First-principles data

When Hf2Se3 [R-3] is calculated with DFT-r2SCAN, the formation energy is -1.44 eV per atom.
We ran DFT-r2SCAN on Ba1 Ca1 Mg4 Sb4 [Cmmm] (remark: doubtful) and found that its hole effective mass (harmonic mean over directions) is 0.344 m0.
We ran r²SCAN+SOC on Al5 W1 [R32] ((10-10)-plane biaxial strain: +2%, cell clamped out of plane) and found that its average DOS within approximately ±0.2 eV of the Fermi level is 0.263 states/eV per atom, its strain energy is 12.73 meV per atom and its ⟨σ_∥⟩ (tension positive) is 6.466 GPa.
When Cu1 K1 S1 [Cmcm] is calculated with DFT-r2SCAN, the hole effective mass (harmonic mean over directions) is 0.326 m0.
We ran DFT-PBEsol on Fe1 Rh1 Ti4 [P4/mmm] (-1% [110] uniaxial strain) and found that its average DOS within approximately ±0.2 eV of the Fermi level is 0.822 states/eV per atom, its strain energy is 0.919 meV per atom and its uniaxial stress (+ tensile, − compressive) is -1.834 GPa.
When BaZnGa2Cd [I-4m2] is calculated with PBEsol+D3, the average DOS within approximately ±0.2 eV of the Fermi level is 0.412 states/eV per atom.
When CrTi3P4 [P2/m] is calculated with DFT-HSE06 (remark: not the ground state), the average DOS within approximately ±0.2 eV of the Fermi level is 0.383 states/eV per atom, the spin polarization near the Fermi level is 0.51 % and the largest local magnetic moment (spin contribution) is 2.897 μ_B.
We ran HISS on C4H6 [C2/m] ((001)-plane biaxial strain: -0.75%) (remark: doubtful) and found that its hole effective mass (harmonic mean over directions) is 1.232 m0.
We ran mBJ on SnGeSc4S8 [R3m] and found that its average electron effective mass is 1.13 m0.
When a sheet of indium monoselenide (InSe) is calculated with PBE0@PBE, the calculated minimum direct energy gap is 2.939 eV.
When AgCu4S4 [P-3m1] is calculated with DFT-r2SCAN, the formation energy is -0.26 eV per atom.
When Al1 K1 S1 Se1 [P-1] (ordered, space group P-1, 43% unlike pairs) is calculated with DFT-PBEsol, the formation energy is -1.19 eV per atom.
We ran DFT-PBEsol on Cu3 Sb1 Te4 [C2/m] and found that its volume is 22.9 Å3/atom.
When Ge4SiC5 [Cm] (+1% uniaxial strain along [010]) is calculated with GFN1-xTB (tight binding), the volume is 12.6 Å3/atom.
When strontium iodide (SrI2) [P63/mmc] is calculated with AM05, the formation energy is -1.90 eV per atom. Measurements on SrI2 (SrI2 type) find a formation enthalpy of -1.94 eV/atom.
We ran HSE12s on Hf2 Se8 Si1 Zr1 [P-42m] and found that its calculated energy gap is 0.99 eV.
When A15 Ta3Au [Pm-3n] (-3% biaxial strain in the (111) plane) is calculated with DFT-r2SCAN, the average DOS within approximately ±0.2 eV of the Fermi level is 1.232 states/eV per atom and the ⟨σ_∥⟩ (tension positive) is -7.188 GPa.
When Mo1 S4 Sn1 [Cm] is calculated with rev-vdW-DF2, the volume is 20.3 Å3/atom.
When Bi2InSbTe6 [Pm] is calculated with r²SCAN+rVV10, the formation energy is -0.26 eV per atom.
We ran DFT-r2SCAN on Pb5 S2 Se1 Te2 [I4mm] (at 2 GPa) and found that its average electron effective mass is 0.54 m0.
We ran DFT-r2SCAN on Zn4TeSSe2 [Cm] (-2.4% uniaxial strain along [010]) and found that its a-axis length is 13.29 Å, its cell length b is 7.872 Å, its lattice parameter c is 9.677 Å, its density is 5.220 g/cm^3, its mean NN distance is 2.407 Å and its minimum first-shell coordination distance d_min of Se is 2.422 Å.
When Pd3 Si4 Y2 Zn1 [P-4m2] is calculated with DFT (LDA), the volume is 16.3 Å3/atom.
We ran PET-OMAD-S (machine-learned potential) on Al5 As1 Ga1 P5 [P3m1] ((0001)-plane biaxial strain: -3.6%) and found that its volume is 19.7 Å3/atom.
We ran PET-OMat-S (machine-learned potential) on As3 Hf8 P1 Pd4 [Cm] (remark: without LO-TO splitting) and found that its highest-frequency Γ mode without LO–TO splitting is 313 cm-1.